Simulation summary

NaMnO₂ (P1̄, no. 2) (+0.5% uniaxial deformation along [001]) was studied in HSE03, where its net magnetic moment equals 0.00 μB/atom.
GaAl₂N₃ (C222, no. 21) (at p = 5 GPa) was studied in r2SCAN, where its mean electron effective mass equals 0.38 m_e.
ordered Cd₀.₂₅Hg₀.₂₅Zn₀.₅S (Cm, no. 8) (at p = 6 GPa) was studied in r2SCAN, where its longest distance from Hg to its first shell of neighbours equals 2.502 Å and its change in volume equals -7.505 %.
Within r2SCAN, Li₂CrO₄ (Cmcm, no. 63) (remark: without LO-TO splitting) is found to have a highest zone-center phonon frequency of 971 cm-1.
TiSi (Cmmm, no. 65) (+2% biaxial strain parallel to (001), zero out-of-plane strain) was studied in PBE (remark: without LO-TO splitting), where its highest zone-center phonon frequency equals 332 cm-1.
CoAuCuIn (F4̄3m, no. 216) was studied in LDA, where its lattice constant a equals 6.066 Å, its density equals 12.93 g/cm³, its mean distance to the nearest neighbour equals 2.626 Å, its shortest distance from In to its first shell of neighbours equals 2.626 Å and its longest distance from In to its first shell of neighbours equals 2.626 Å.
Within PBEsol, SrSnHf₂O₆ (P4/mmm, no. 123) (at p = 2 GPa) is found to have a volume of 13.8 Å³/atom.
Within MACE-MPA-0+D3(BJ) (machine-learned potential), ordered Sc₀.₅Al₀.₅BN₂ (P4̄2m, no. 111) is found to have a formation energy of -0.96 eV/atom.
HfNb₂TaC₄ (R3m, no. 160) (keeping the HfNb₂VC₄ lattice) was studied in optB88-vdW, where its density of states within about 0.2 eV of the Fermi level equals 0.297 states/eV per atom.
Within PET-MAD-S 1.6 (machine-learned potential), HfS₂ (Fd3̄m, no. 227) is found to have a longitudinal speed of sound in a polycrystal of 3.902 km/s, a transverse speed of sound in a polycrystal of 2.300 km/s and an elastic Debye temperature of 266.3 K.
Within PBEsol, W₂CuAl₅ (P4/mmm, no. 123) (+1.6% strain along [100], no Poisson relaxation) is found to have a density of states within about 0.2 eV of the Fermi level of 0.125 states/eV per atom, an energy relative to the unstrained cell of 2.897 meV/atom and a uniaxial stress, positive in tension of 4.089 GPa.
SnCdSeTe (R3m, no. 160) (keeping the SnZnSeTe lattice) was studied in PBE+D3(BJ), where its density of states within about 0.2 eV of the Fermi level equals 0.182 states/eV per atom and its mean Fermi velocity equals 2.960 10⁵ m/s.